Formula & Symmetry & System & Method & Remark & Result \\
\hline
WRu₂Al & Fm3̄m & - & DFT-PBEsol & - & density of states within about 0.4 eV of the Fermi energy 1.017 states/eV per atom \\
PtSe & P42/m & (101) surface, 9.6 Å film & sX-LDA & - & theoretical direct gap Eg,dir 0.922 eV \\
Pb₃S₂Te & P1̄ & antimony-for-tellurium substitution, 1 of 4 replaced & SCAN+rVV10 & doubtful: it includes the strain energy of another functional's geometry & substitution energy E_sub 1.3 eV \\
MoGaO₃ & C2/c & - & r2SCAN+rVV10 & not the ground state & electron effective mass 0.39 m_e \\
In₄AlP₄Sb(010) slab & Imm2 & 8.4 Å thick layer & N12 & - & EA 3.6 eV \\
Pd3Au2In2Sn & R3m & (11-20) surface, 8.8 Å film & PET-OMAD-S (machine-learned potential) & doubtful: the cells may differ in a second way, such as a distortion that only some of them made, so their differences needn't come from the stated change & specific surface energy 0.9 J/m² \\
TiCoAgAl(110) slab & P4mm & 16.1 Å thick layer & HSE12s & doubtful: it includes the strain energy of another functional's geometry & specific surface energy 1.4 J/m² \\
Ta₂Pd(001) slab & Fmmm & 12.8 Å thick layer & hybrid DFT (HSE06) & doubtful: it includes the strain energy of another functional's geometry & specific surface energy 3.6 J/m² \\
Ca3Ga2P4 & C2/c & Pb substituting for Ga, 12.5% Pb & hybrid DFT (HSE06) & - & total magnetic moment per cell 1 Bohr magnetons; highest spin moment of any atom 0.116 Bohr magnetons \\
Zr₆VGa₂ & - & slab model of the (101̄0) surface, around 13 Å in thickness, indices relative to the ordered structure's axes, outermost Ga exchanged for Sn & HISS & - & theoretical energy band gap 0.0 eV \\
CsPtF6 & R-3m & - & DFT-PBEsol & - & stiffness matrix element C33 27.13 GPa; stiffness matrix element C44 2.25 GPa; ν (Hill average) 0.339; polycrystalline P-wave velocity 2.004 km/s; polycrystalline transverse sound velocity 0.990 km/s; θD^el 125.2 K \\
Pt₂PdGe₄(112̄0) slab & R3̄m & 4.0 Å thick layer & r2SCAN+SOC & - & work function φ 4.7 eV \\